formula & case & functional & remark & result \\
\hline
solid V(C13H19)2 (C13H19 has SMILES C=C(C)[CH-]C1=CCC2CC1C2(C)C) & crystal type: molecular, space group: P212121, formula units per primitive cell: 8 & r²SCAN-D4//rev-vdW-DF2 & the same calculation in rev-vdW-DF2 missed its lab check on differences between like compounds & sublimation energy excluding zero-point and thermal contributions 116.4 kJ/mol; enthalpy of sublimation at 298 K, estimated as the static sublimation energy minus 2RT 111.4 kJ/mol; D4 dispersion correction to the static sublimation energy 89.3 kJ/mol \\
solid In(C13H30N3S)(Me)2 (C13H30N3S has SMILES CC(C)(C)N=S(C)(=NC(C)(C)C)[N-]C(C)(C)C) & hypothetical molecular crystal built by substitution in the Al analogue's structure, P21/c, 8 f.u. in the primitive cell, crystallographic disorder replaced by an ordered arrangement & rev-vdW-DF2 & this method missed its lab check on differences between like compounds; the real compound may be bridged, and far less volatile; this functional's sublimation energies depend on the pseudopotentials & sublimation energy excluding zero-point and thermal contributions 111.8 kJ/mol; enthalpy of sublimation at 298 K, estimated as the static sublimation energy minus 2RT 106.9 kJ/mol; E$_{coh}$ (relative to isolated molecules at the in-crystal geometry) 115.4 kJ/mol; energy of the gas-phase optimised molecule relative to the isolated molecule in its crystal conformation -3.6 kJ/mol \\
solid Sr(C13H23)2(thf) (C13H23 has SMILES C=C(C=C([CH2-])C(C)(C)C)C(C)(C)C) & molecular crystal in the P$\bar{1}$ structure, primitive cell of 4 formula units & PBE0-D4//rev-vdW-DF2 & the same calculation in rev-vdW-DF2 missed its lab check on differences between like compounds & sublimation energy excluding zero-point and thermal contributions 136.8 kJ/mol; enthalpy of sublimation at 298 K, estimated as the static sublimation energy minus 2RT 131.8 kJ/mol; D4 dispersion correction to the static sublimation energy 155.4 kJ/mol \\
solid Sn(C12H28NP2SeTe)2 (C12H28NP2SeTe has SMILES CC(C)P(=[Se])(N=P([Te-])(C(C)C)C(C)C)C(C)C) & molecular crystal in the P21/c structure, primitive cell of 4 formula units & PBE0-D4//rev-vdW-DF2 & the same calculation in rev-vdW-DF2 missed its lab check on differences between like compounds & sublimation energy excluding zero-point and thermal contributions 191.2 kJ/mol; enthalpy of sublimation at 298 K, estimated as the static sublimation energy minus 2RT 186.2 kJ/mol; D4 dispersion correction to the static sublimation energy 215.2 kJ/mol \\
formation of one gas-phase Hg$_{2}$I$_{4}$ molecule from 2 formula units of solid HgI$_{2}$ & layered crystal, P42/nmc, 2 formula units in the primitive cell & r²SCAN+rVV10//rev-vdW-DF2 & the same calculation in rev-vdW-DF2 missed its lab check on differences between like compounds; the volume may be wrong, to judge by measurements & sublimation energy excluding zero-point and thermal contributions 149.9 kJ/mol; molar sublimation enthalpy Δ_subH_m(298 K) 144.8 kJ/mol \\
solid Ce2(dme)3(hfac)6 & molecular crystal, P21/c, Z = 2 (primitive cell), ordered model of the disordered structure & r²SCAN+rVV10//rev-vdW-DF2 & the same calculation in rev-vdW-DF2 missed its lab check on differences between like compounds & sublimation energy excluding zero-point and thermal contributions 287.1 kJ/mol; enthalpy of sublimation at 298 K, estimated as the static sublimation energy minus 2RT 282.1 kJ/mol \\
solid Cr(C7H5N)2 (C7H5N has SMILES N#Cc1ccccc1) & molecular crystal, space group P21/c, 4 formula units per primitive cell & rev-vdW-DF2 & this method missed its lab check on differences between like compounds; this functional's sublimation energies depend on the pseudopotentials & sublimation energy excluding zero-point and thermal contributions 129.2 kJ/mol; molar sublimation enthalpy Δ_subH_m(298 K) 123.5 kJ/mol; E$_{coh}$ (relative to isolated molecules at the in-crystal geometry) 145.2 kJ/mol; energy of the gas-phase optimised molecule relative to the isolated molecule in its crystal conformation -16.0 kJ/mol \\
solid Os(C17H29)(CO)2H (C17H29 has SMILES CC(C)c1c[c-](C(C)C)c(C(C)C)c1C(C)C) & hypothetical molecular crystal built by substitution in the Ru analogue's structure, C2/c, 4 f.u. in the primitive cell, crystallographic disorder replaced by an ordered arrangement & PBE0-D4//rev-vdW-DF2 & the same calculation in rev-vdW-DF2 missed its lab check on differences between like compounds & sublimation energy excluding zero-point and thermal contributions 103.3 kJ/mol; molar sublimation enthalpy Δ_subH_m(298 K) 98.7 kJ/mol; D4 dispersion correction to the static sublimation energy 114.9 kJ/mol \\
solid Tl(diglyme)(hfac) & molecular crystal, space group Pnma, Z = 4 & rev-vdW-DF2 & this method missed its lab check on differences between like compounds; this functional's sublimation energies depend on the pseudopotentials & sublimation energy excluding zero-point and thermal contributions 124.6 kJ/mol; molar sublimation enthalpy Δ_subH_m(298 K) 120.0 kJ/mol; E$_{coh}$ (relative to isolated molecules at the in-crystal geometry) 147.3 kJ/mol; energy of the gas-phase optimised molecule relative to the isolated molecule in its crystal conformation -22.7 kJ/mol \\
the sublimation 1/2 Ga2(C5H12N3)2(NMe2)4(s) → GaC9H24N5(g) (C5H12N3 has SMILES CN(C)C(=[N-])N(C)C) & molecular crystal, space group P-1, 2 formula units per primitive cell, hypothetical packing copied from the Al analogue, an ordered model of a disordered crystal & r²SCAN+rVV10//rev-vdW-DF2 & the same calculation in rev-vdW-DF2 missed its lab check on differences between like compounds & sublimation energy excluding zero-point and thermal contributions 199.0 kJ/mol; enthalpy of sublimation at 298 K, estimated as the static sublimation energy minus 2RT 194.0 kJ/mol \\
sublimation Nb2(OiPr)8(OMe)2(s) → Nb2(OiPr)8(OMe)2(g) & molecular solid, space group P$\bar{1}$, 1 formula unit in the primitive cell, assumed isostructural with the tantalum analog & PBE0-D4//rev-vdW-DF2 & the same calculation in rev-vdW-DF2 missed its lab check on differences between like compounds & sublimation energy excluding zero-point and thermal contributions 120.7 kJ/mol; molar sublimation enthalpy Δ_subH_m(298 K) 118.4 kJ/mol; D4 dispersion correction to the static sublimation energy 147.5 kJ/mol \\
BiBr$_{3}$(s) → BiBr$_{3}$(g) & layered crystal, C2/m, 2 formula units in the primitive cell & r²SCAN+rVV10//rev-vdW-DF2 & the same calculation in rev-vdW-DF2 missed its lab check on differences between like compounds & sublimation energy excluding zero-point and thermal contributions 136.1 kJ/mol; molar sublimation enthalpy Δ_subH_m(298 K) 131.3 kJ/mol \\
sublimation 1/2 Ga2(NHtBu)2(NMe2)4(s) → GaC8H22N3(g) & P21/c molecular solid, 2 f.u. in each primitive cell, hypothetical packing borrowed from the analogous aluminum compound & r²SCAN-D4//rev-vdW-DF2 & the same calculation in rev-vdW-DF2 missed its lab check on differences between like compounds & sublimation energy excluding zero-point and thermal contributions 167.0 kJ/mol; enthalpy of sublimation at 298 K, estimated as the static sublimation energy minus 2RT 162.1 kJ/mol \\
solid C10H20ClN2Sb (SMILES CC(C)(C)[N]1C=C[N](C(C)(C)C)[Sb]1[Cl]) & molecular crystal, space group Pbca, 8 formula units per primitive cell & r²SCAN+rVV10//rev-vdW-DF2 & the same calculation in rev-vdW-DF2 missed its lab check on differences between like compounds; the crystal's bond lengths may be wrong, to judge by measurements; the molecule's bonding changes as it leaves the crystal & sublimation energy excluding zero-point and thermal contributions 117.7 kJ/mol; molar sublimation enthalpy Δ_subH_m(298 K) 112.1 kJ/mol \\
the sublimation 1/2 Ga2(C11H23NO3)2(Me)2(s) → GaC12H26NO3(g) (C11H23NO3 has SMILES COCCN(CC(C)(C)[O-])CC(C)(C)[O-]) & molecular crystal, space group P-1, 1 formula unit per primitive cell, hypothetical packing copied from the Al analogue & rev-vdW-DF2 & this method missed its lab check on differences between like compounds; this functional's sublimation energies depend on the pseudopotentials & sublimation energy excluding zero-point and thermal contributions 160.7 kJ/mol; molar sublimation enthalpy Δ_subH_m(298 K) 155.1 kJ/mol \\
sublimation 1/2 Ga2(C9H14N2)2(Me)2(s) → GaC10H17N2(g) (C9H14N2 has SMILES CC(C)(C)[N-]Cc1ccc[n-]1) & C2/c molecular solid, 4 f.u. in each primitive cell, hypothetical packing borrowed from the analogous aluminum compound & PBE0-D4//rev-vdW-DF2 & the same calculation in rev-vdW-DF2 missed its lab check on differences between like compounds & sublimation energy excluding zero-point and thermal contributions 170.4 kJ/mol; enthalpy of sublimation at 298 K, estimated as the static sublimation energy minus 2RT 165.4 kJ/mol \\
solid Fe(C9H15O2)3 (C9H15O2 has SMILES CCCCC(C(C)=O)=C(C)[O-]) & P$\bar{1}$ molecular solid, 2 f.u. in each primitive cell, hypothetical packing borrowed from the analogous cobalt compound & r²SCAN-D4//rev-vdW-DF2 & the same calculation in rev-vdW-DF2 missed its lab check on differences between like compounds & sublimation energy excluding zero-point and thermal contributions 176.5 kJ/mol; enthalpy of sublimation at 298 K, estimated as the static sublimation energy minus 2RT 171.5 kJ/mol; D4 dispersion correction to the static sublimation energy 109.3 kJ/mol \\
solid Os(C5Me5)(C11H11) (C11H11 has SMILES Cc1ccc(C)[c-]2cccc12) & P21/c molecular solid, 4 f.u. in each primitive cell, hypothetical packing borrowed from the analogous ruthenium compound & rev-vdW-DF2 & this method missed its lab check on differences between like compounds; this functional's sublimation energies depend on the pseudopotentials & sublimation energy excluding zero-point and thermal contributions 122.3 kJ/mol; enthalpy of sublimation at 298 K, estimated as the static sublimation energy minus 2RT 117.3 kJ/mol; E$_{coh}$ (relative to isolated molecules at the in-crystal geometry) 126.1 kJ/mol; energy of the gas-phase optimised molecule relative to the isolated molecule in its crystal conformation -3.8 kJ/mol \\
sublimation Ti2(thd)2(OiPr)6(s) → Ti2(thd)2(OiPr)6(g) & molecular crystal in P$\bar{1}$, 1 formula unit in the primitive cell, hypothetical structure modelled on the Hf analogue, disorder replaced by one ordered configuration & r²SCAN+rVV10//rev-vdW-DF2 & the same calculation in rev-vdW-DF2 missed its lab check on differences between like compounds & sublimation energy excluding zero-point and thermal contributions 212.0 kJ/mol; molar sublimation enthalpy Δ_subH_m(298 K) 210.1 kJ/mol \\
the sublimation 1/2 Mn2(C7H12N3)2(C5H5)2(s) → MnC12H17N3(g) (C7H12N3 has SMILES C1CN=C2[N-]CCCN2C1) & molecular crystal, space group P-1, 1 formula unit per primitive cell & r²SCAN+rVV10//rev-vdW-DF2 & the same calculation in rev-vdW-DF2 missed its lab check on differences between like compounds; the crystal's bond lengths may be wrong, to judge by measurements & sublimation energy excluding zero-point and thermal contributions 172.0 kJ/mol; molar sublimation enthalpy Δ_subH_m(298 K) 166.5 kJ/mol \\
solid Lu(C15H26NSi)(C4H14NSi2)2 (C15H26NSi has SMILES Cc1c(C)c(C)[c-]([Si](C)(C)N2CCCC2)c1C, C4H14NSi2 has SMILES C[SiH](C)[N-][SiH](C)C) & molecular crystal in the P21/c structure, primitive cell of 4 formula units & PBE0-D4//rev-vdW-DF2 & the same calculation in rev-vdW-DF2 missed its lab check on differences between like compounds & sublimation energy excluding zero-point and thermal contributions 142.7 kJ/mol; enthalpy of sublimation at 298 K, estimated as the static sublimation energy minus 2RT 137.7 kJ/mol; D4 dispersion correction to the static sublimation energy 167.4 kJ/mol \\
solid Cr(C10H10)(CO)3 (C10H10 has SMILES CC1=Cc2ccccc2C1) & crystal type: molecular, space group: P212121, formula units per primitive cell: 4 & r²SCAN+rVV10//rev-vdW-DF2 & the same calculation in rev-vdW-DF2 missed its lab check on differences between like compounds & sublimation energy excluding zero-point and thermal contributions 127.4 kJ/mol; molar sublimation enthalpy Δ_subH_m(298 K) 121.8 kJ/mol \\
sublimation Ag4(C10H17N2)4(s) → Ag4(C10H17N2)4(g) (C10H17N2 has SMILES CC1(C)CC2CC(C)(C)[N-]C2=N1) & molecular crystal, space group Fddd, 2 formula units per primitive cell, an ordered model of a disordered crystal & rev-vdW-DF2 & this method missed its lab check on differences between like compounds; this functional's sublimation energies depend on the pseudopotentials & sublimation energy excluding zero-point and thermal contributions 221.3 kJ/mol; molar sublimation enthalpy Δ_subH_m(298 K) 217.0 kJ/mol; E$_{coh}$ (relative to isolated molecules at the in-crystal geometry) 235.2 kJ/mol; energy of the gas-phase optimised molecule relative to the isolated molecule in its crystal conformation -13.9 kJ/mol \\
sublimation Li2(C11H25N2Si)2(s) → Li2(C11H25N2Si)2(g) (C11H25N2Si has SMILES CC(C)[N-][Si](C)(C)CN1CCCCC1) & molecular crystal in the C2/c structure, primitive cell of 2 formula units & r²SCAN+rVV10//rev-vdW-DF2 & the same calculation in rev-vdW-DF2 missed its lab check on differences between like compounds & sublimation energy excluding zero-point and thermal contributions 162.2 kJ/mol; enthalpy of sublimation at 298 K, estimated as the static sublimation energy minus 2RT 157.3 kJ/mol \\
solid Ga(C19H36N3)Cl2 (C19H36N3 has SMILES CC(C)N(C(=NC1CCCCC1)[N-]C1CCCCC1)C(C)C) & molecular crystal, space group C2/c, 2 formula units per primitive cell, hypothetical packing copied from the Al analogue & r²SCAN-D4//rev-vdW-DF2 & the same calculation in rev-vdW-DF2 missed its lab check on differences between like compounds & sublimation energy excluding zero-point and thermal contributions 142.2 kJ/mol; enthalpy of sublimation at 298 K, estimated as the static sublimation energy minus 2RT 137.3 kJ/mol; D4 dispersion correction to the static sublimation energy 85.1 kJ/mol \\
solid Hf(hmds)2(NMe2)Cl & P21/c molecular solid, 8 f.u. in each primitive cell, hypothetical packing borrowed from the analogous zirconium compound & rev-vdW-DF2 & this method missed its lab check on differences between like compounds; this functional's sublimation energies depend on the pseudopotentials & sublimation energy excluding zero-point and thermal contributions 132.8 kJ/mol; enthalpy of sublimation at 298 K, estimated as the static sublimation energy minus 2RT 127.8 kJ/mol; E$_{coh}$ (relative to isolated molecules at the in-crystal geometry) 138.0 kJ/mol; energy of the gas-phase optimised molecule relative to the isolated molecule in its crystal conformation -5.2 kJ/mol \\
sublimation 1/4 Zn4(C5H9O)4(Et)4(s) → ZnC7H14O(g) (C5H9O has SMILES [O-]CC1CCC1) & molecular crystal in the I41/a structure, primitive cell of 2 formula units & PBE0-D4//rev-vdW-DF2 & the same calculation in rev-vdW-DF2 missed its lab check on differences between like compounds & sublimation energy excluding zero-point and thermal contributions 162.5 kJ/mol; molar sublimation enthalpy Δ_subH_m(298 K) 157.9 kJ/mol \\
solid Gd(C13H32N3Si2)2(C6H16NSi) (C13H32N3Si2 has SMILES CC(C)N=C([N-]C(C)C)N([Si](C)(C)C)[Si](C)(C)C, C6H16NSi has SMILES CC(C)[N-][Si](C)(C)C) & P21/c molecular solid, 4 f.u. in each primitive cell, hypothetical packing borrowed from the analogous cerium compound & PBE0-D4//rev-vdW-DF2 & the same calculation in rev-vdW-DF2 missed its lab check on differences between like compounds & sublimation energy excluding zero-point and thermal contributions 148.4 kJ/mol; enthalpy of sublimation at 298 K, estimated as the static sublimation energy minus 2RT 143.5 kJ/mol; D4 dispersion correction to the static sublimation energy 189.8 kJ/mol \\
sublimation 1/2 Bi2(Et)4(s) → BiC4H10(g) & molecular crystal in the P21/c structure, primitive cell of 2 formula units & r²SCAN-D4//rev-vdW-DF2 & the same calculation in rev-vdW-DF2 missed its lab check on differences between like compounds & sublimation energy excluding zero-point and thermal contributions 128.0 kJ/mol; molar sublimation enthalpy Δ_subH_m(298 K) 123.3 kJ/mol \\
sublimation 1/2 Al2(C11H21N3Si2)2(Me)2(s) → AlC12H24N3Si2(g) (C11H21N3Si2 has SMILES C[Si](C)(C)N=c1cccc([N-][Si](C)(C)C)[n-]1) & molecular crystal in the P21/c structure, primitive cell of 4 formula units & r²SCAN+rVV10//rev-vdW-DF2 & the same calculation in rev-vdW-DF2 missed its lab check on differences between like compounds & sublimation energy excluding zero-point and thermal contributions 342.0 kJ/mol; enthalpy of sublimation at 298 K, estimated as the static sublimation energy minus 2RT 337.1 kJ/mol \\
solid Cd(C8H18O4)(hfac)2 (C8H18O4 has SMILES COCCOCCOCCOC) & molecular crystal, space group Pna21, 4 formula units per primitive cell & r²SCAN-D4//rev-vdW-DF2 & the same calculation in rev-vdW-DF2 missed its lab check on differences between like compounds & sublimation energy excluding zero-point and thermal contributions 129.2 kJ/mol; molar sublimation enthalpy Δ_subH_m(298 K) 123.5 kJ/mol; D4 dispersion correction to the static sublimation energy 74.9 kJ/mol \\
solid Pd(C7H5O2)2 (C7H5O2 has SMILES O=c1cccccc1[O-]) & molecular crystal in the P21/c structure, primitive cell of 4 formula units & PBE0-D4//rev-vdW-DF2 & the same calculation in rev-vdW-DF2 missed its lab check on differences between like compounds & sublimation energy excluding zero-point and thermal contributions 156.7 kJ/mol; molar sublimation enthalpy Δ_subH_m(298 K) 151.9 kJ/mol; D4 dispersion correction to the static sublimation energy 147.7 kJ/mol \\